Simulation summary

Compound	Symmetry	Case	Theory	Result
orthorhombic CN₂Ta₃	Amm2, #38	biaxial ε∥ = +0.5%, (010) plane	DFT (PBEsol)	E_strain 1.085 meV per atom; average of the two in-plane principal stresses (tension taken as positive) 3.082 GPa
3C-CSi	-	biaxial ε∥ = +1%, (001) plane	EDIP (force field)	E_strain 2.758 meV per atom; average of the two in-plane principal stresses (tension taken as positive) 4.184 GPa
MgZn2O3	Cmc21	-1.6% uniaxial strain along [010]	DFT (PBE)	E_strain 1.306 meV per atom; uniaxial stress (tension positive) -1.911 GPa
monoclinic ordered Sc₀.₅Al₀.₅BN₂	Pm, #6	ε_[001] = -3%, uniaxial	SevenNet-0 (machine-learned potential)	E_strain 6.865 meV per atom; uniaxial stress (tension positive) -8.326 GPa
Bi3SbTe6	R3m	-3% biaxial strain in the (0001) plane	DFT-LDA	E_strain 13.81 meV per atom; average of the two in-plane principal stresses (tension taken as positive) -2.328 GPa
GaPO4	I-4	+1.2% uniaxial strain along [110]	MACE-MPA-0 (machine-learned potential)	E_strain 0.258 meV per atom; uniaxial stress (tension positive) 0.428 GPa
Mg3CdO4	Pm-3m	-1% biaxial strain in the (111) plane	DFT (PBE)	E_strain 2.270 meV per atom; average of the two in-plane principal stresses (tension taken as positive) -3.179 GPa
orthorhombic Cu₂KNbSe₄	Ama2, #40	biaxial ε∥ = -2.4%, (001) plane	MACE-MPA-0 (machine-learned potential)	E_strain 3.228 meV per atom; average of the two in-plane principal stresses (tension taken as positive) -0.859 GPa